r2SCAN+rVV10 gives a single phosphorus atom on the (111) face of aluminum a shortest distance to an Al atom at the most stable adsorption site of 2.34 Å, a height h at the preferred adsorption site, above the top atom of the clean surface of 1.64 Å, an adatom local spin magnetic moment, magnitude, by Hirshfeld analysis at the energetically most favorable site of 0.00 Bohr magnetons and an energy in the hcp hollow less that in the fcc hollow of 0.186 eV.